1. palladium diffusion in bulk face-centered cubic iridium: r2SCAN (remark: this method missed its lab check) activation energy including any defect formation 4.17 eV
2. intergranular phosphorus diffusion along the Σ3(111)[1-10] symmetrical tilt boundary in fcc rhodium: RPBE (remark: the same calculation in r2SCAN missed its lab check) activation energy including any defect formation (along [1-10]) 1.70 eV, activation energy including any defect formation (along [11-2]) 1.70 eV, activation energy in the easiest direction minus the bulk's -0.19 eV, activation energy in the easiest direction minus the bulk's, plus the segregation energy -0.27 eV
3. Sc diffusion in bulk hcp Ru: r2SCAN (remark: this method missed its lab check) activation energy including any defect formation 4.81 eV
4. bismuth grain-boundary diffusion along the CSL Σ5 (310)[001] symmetric tilt boundary in face-centred cubic copper: r2SCAN (remark: this method missed its lab check) activation energy including any defect formation (along [001]) 1.84 eV, activation energy including any defect formation (along [1-30]) 2.01 eV, activation energy in the easiest direction minus the bulk's 0.38 eV, activation energy in the easiest direction minus the bulk's, plus the segregation energy -1.29 eV